{"compound": "NaH3O2", "space_group": "#61", "system": "2D slab, 2 layers", "method": "rVV10", "E_vac − E_CBM [eV]": 1.61}
{"compound": "Pd3Sb2", "space_group": "#72", "system": "Pd_{i}⁰ defect, 30-atom cell, Pd-rich", "method": "r2SCAN+SOC", "remark": "doubtful: it includes the strain energy of another functional's geometry", "E_f [eV]": 0.43}
{"compound": "Sr2CdO3", "space_group": "Imm2", "method": "GGA-PBEsol", "cell length a [Å]": 3.556, "unit-cell edge length b [Å]": 14.73, "c [Å]": 3.556}
{"compound": "Mg3La2Zn3", "space_group": "R3m", "system": "(11-20) surface, 10.0 Å film", "method": "GGA-PBEsol", "DOS within ~0.2 eV of EF [states/eV per atom]": 0.605}
{"compound": "PdIr3Ca2Ge4", "space_group": "#115", "system": "Ge_{i}⁰ defect, 30-atom cell", "method": "optPBE-vdW", "DOS within ~0.4 eV of EF [states/eV per atom]": 0.481}
{"compound": "GaNiRuMg", "space_group": "#216", "system": "V_{Ni}⁰ defect, 32-atom cell", "method": "HSE06 hybrid DFT", "DOS within ~0.4 eV of EF [states/eV per atom]": 0.329}
{"compound": "TaB2", "space_group": "#141", "system": "(100) surface plane, 9.5 Å film", "method": "GGA-PBEsol", "workfunction [eV]": 5.09, "lab value": "TaB2 (P6/mmm): work function 4.09 eV (298 K)"}
{"compound": "InPdBa", "space_group": "#189", "system": "(10-10) surface plane, 13.4 Å film", "method": "HISS", "remark": "doubtful: it includes the strain energy of another functional's geometry", "specific surface energy [J/m2]": 0.54}
{"compound": "WV2B6", "space_group": "#191", "method": "MACE-MPA-0 (machine-learned potential)", "elastic stiffness constant C44 [GPa]": 228.1, "νH": 0.206, "polycrystalline P-wave velocity [km s⁻¹]": 8.877, "polycrystalline transverse sound velocity [km s⁻¹]": 5.399, "Debye temperature derived from elastic moduli [K]": 883.5}
{"compound": "W3Te4", "space_group": "#148", "method": "PET-OMat-S (machine-learned potential)", "compression modulus [GPa]": 43}
{"compound": "Mn4TaHf3", "space_group": "#123", "method": "r2SCAN meta-GGA", "remark": "doubtful; without LO-TO splitting", "highest optical phonon frequency at Γ [cm⁻¹]": 270}
{"compound": "CuNiSc", "space_group": "#63", "method": "r2SCAN meta-GGA", "volume per atom [A^3/atom]": 14.5}